{"formula": "K3Au5Pb", "sg": "Imma", "case": "r2SCAN structure, axes a < c < b", "xc": "r2SCAN with spin–orbit coupling", "vF (Fermi-surface average) [×10⁵ m/s]": 5.03}
{"formula": "HCOOH* dissociation into HCO* and OH* on F-precovered Mo(110) (10.7 F/nm²)", "case": "A = 1.12 nm²", "xc": "RPBE//rev-vdW-DF2", "remark": "the layer has a lower arrangement that the search missed; the barrier may be too high, as the path starts above the reactants' lowest state; the layer rearranges into a higher form than its reference, and a lower one may exist", "change in apparent activation energy relative to the clean surface, both measured from the gas phase [eV]": 0.75}
{"formula": "thermal ALD of TiSi2 on Si-terminated C54-TiSi2(111) from TiF4, then SiHCl3, then H2", "case": "doses: 10 Pa for 2 s then 100 Pa for 10 s then 100 Pa for 10 s, with 5 s purges", "xc": "a mean-field microkinetic model on RPBE//rev-vdW-DF2 (worse than guessing on published processes)", "remark": "this model missed its lab check; some by-products' volatility is assumed; saturation is unsure, as dense layers rebuild the surface; no growth of TiSi2; that may be false, as this functional puts deposition too far uphill", "net Si loading per cycle at T = 100 °C [atoms/nm²]": 0.00, "net Ti loading per cycle at T = 100 °C [atoms/nm²]": 0.00, "net Si loading per cycle at T = 200 °C [atoms/nm²]": 0.00, "net Ti loading per cycle at T = 200 °C [atoms/nm²]": 0.00}
{"formula": "amorphous InGaZnO₄", "case": "Ga atom (neighbours O at 1.83, 1.83, 1.86 and 1.89 Å; nearest metal Zn at 2.92 Å; 4.07 Å from the defect) at interstitial H (charge 0; as H on metal; nearest metals Zn at 1.8 Å, Zn at 2.7 Å, Ga at 3.0 Å, Ga at 3.3 Å and Ga at 3.3 Å)", "xc": "HSE06 on r2SCAN geometries", "remark": "a learned potential made the glass; this form is never the stable one in HSE06", "s-like net spin within the atom's PAW radius [electrons]": 0.001, "p-orbital spin population in the atom's PAW sphere [electrons]": 0.004, "net spin of d character in the atom's projector augmented-wave sphere [electrons]": 0.002}
{"formula": "perovskite BaTiO3", "case": "(001) film clamped to the lattice of SrVO3, space group P4mm", "xc": "DD-PBE0 on r2SCAN+rVV10 geometries", "remark": "not checked against measurements", "computed Eg [eV]": 3.55}
{"formula": "antipolar Pbca phase of HfO₂ with Nd substituted on 12.5% of the cation sites and 3.12% of the O sites vacant for charge compensation", "case": "stress-free, Hf₂₈Nd₄O₆₂ SQS supercell, one configuration", "xc": "r2SCAN+rVV10", "volume per cation site [Å3]": 34.14}
{"formula": "reaction Al(CH3CH(CH2)CH3)(Cp)* → Al(Cp)* + CH3CH(CH2)CH3* on Al-terminated γ-TiAl(110)", "xc": "r2SCAN+rVV10//rev-vdW-DF2", "remark": "the same calculation in rev-vdW-DF2 missed its lab check; no saddle, as the path falls straight to the products; the slab's lower magnetic state isn't used", "forward barrier on the proposed reaction coordinate, measured from the adsorbed reactant [eV]": 0.05}
{"formula": "a-SiO₂ (4.1 OH/nm²)", "case": "(1-ethyl-1,4-cyclohexadiene)(ethylbenzene)ruthenium adsorbed on a full inhibitor layer of acetic acid (bound by AcOH + OH* → C2H3O2* + H2O; 3.4 per nm²), less one molecule per cell,, supercell area of 1.45 nm²", "xc": "HSE06-D3(BJ)//r2SCAN+rVV10", "remark": "not checked against measurements; crowded by its periodic images; one patch of a glass that a learned potential made; the slab has a lower form", "molecular adsorption energy, E(surface + molecule) − E(surface) − E(molecule) [eV]": -0.90}
{"formula": "amorphous HfO2 with 6.7 OH per nm²", "case": "reaction [C4H10N]* + Hf(NMe2)4 → NMe2* + [C4H10N]Hf(NMe2)3 (Hf(NMe2)4 = tetrakis(dimethylamido)hafnium) at a full inhibitor layer of butylamine (bound by BuNH2 + OH* → C4H10N* + H2O; 4.2 per nm²), less one molecule per cell,, 1.19 nm² cell, gas at 10 Pa", "xc": "transition-state theory on rev-vdW-DF2//r2SCAN+rVV10", "remark": "not checked against measurements; from a constrained structure, not a true saddle; in the adsorbed product the ligand only bridges to the surface; one patch of a glass that a learned potential made; the constraint may raise the top; the products lie above the transition state; with estimated vibrations", "log10 of the net turnover frequency in s⁻¹ at 150 °C, neglecting competing reactions": -12.8, "log10 of the net turnover frequency in s⁻¹ at 250 °C, neglecting competing reactions": -11.8, "log10 of the net turnover frequency in s⁻¹ at 350 °C, neglecting competing reactions": -11.2}
{"formula": "gas-phase ion-pair formation e⁻ + InBr3(OMe2) → InBr3⁻ + Me2O⁺ + e⁻", "xc": "PBE0-D3(BJ)//ωB97X-D3(BJ)", "remark": "not checked against measurements", "0 K thermochemical threshold energy [eV]": 8.03}
{"formula": "intrinsic-type stacking fault lying on (111) in substitutionally disordered ZB-Ga₀.₂₅Al₀.₇₅P", "case": "solute atoms not allowed to segregate", "xc": "HSE06 on r2SCAN geometries", "remark": "the same calculation in r2SCAN missed its lab check", "stacking fault energy [mJ/m²]": 24.0}
{"formula": "bare Pd(111) surface", "case": "etch step CCl4(g) → CCl3 (on 2 Pd) + Cl (on 3 Pd), where the CCl3 is held only through its Cl, with no bond from its C to the surface (CCl4 breaking its C-Cl bond), cell area 1.05 nm²", "xc": "rev-vdW-DF2//r2SCAN+rVV10", "remark": "not checked against measurements; a barrierless path may exist; its electronic state is in doubt", "activation energy from the adsorbed state [eV]": 0.10, "ETS relative to the separated reactants [eV]": -0.62, "overall activation barrier (maximum energy increase from any state to a subsequent one) [eV]": 0.10}